First-principles data

Formula; Symmetry; Theory; Remark; ΔH_f [eV per atom]; observed
α-cristobalite-like CO2; P41212; GGA-PBEsol; -; -1.0; -
Ca1 Ga2 Ru1; P4/mmm; SOGGA11; -; -0.3; -
Be1 H1 P1 Sr1; P3m1; DFT-LDA; -; -0.9; -
CuAlC4N4; P-43m; GGA-PBEsol; -; 0.3; -
P2O5; Fdd2; MACE-MPA-0+D3(BJ) (machine-learned potential); -; -2.2; formation enthalpy -3096 kJ/mol for P4O10 (orthorhombic, 298 K)
Ca1 F6 Th1; Fm-3m; GGA-PBEsol; -; -4.0; -
Zr5Ta; P-62m; OFR2; -; 0.1; -
Cl5 Cs2 Zn1; P4/mmm; MS-B86bl; -; -1.3; -
Ti2W2C3; I4/mmm; r2SCAN meta-GGA; -; -0.5; -
Ag1 Rb1 Si2; P4/mmm; SevenNet-0 (machine-learned potential); doubtful: it relaxed to a cell whose proportions differ from the given one's by over 8%; 0.6; -
In3SbTe2; Immm; PET-OMAD-S (machine-learned potential); -; -0.2; -
ordered SnSe0.5S1.5; R-3m; SCAN+rVV10; -; -0.5; -